Calculated properties

We ran HSE06 + a hydrogenic model with r2SCAN's band mass on Ti$_{i}$ in FeSi-type RuSi (remark: an unsure finite-size correction; a lower state may be missing; the guest may have taken a host atom's site; spin-orbit coupling matters here, and is left out; less sure for a partly filled d or f shell; a level near a band edge may be too shallow; this method missed its lab check) and found that its transition level above valence band (+2/+1) is 0.71 eV and its transition level below conduction band (+2/+1) is 0.04 eV.